First-principles data

* ordered Sc0.5In0.5N (R-3m): r²SCAN average volume per atom 12.1 Å³/atom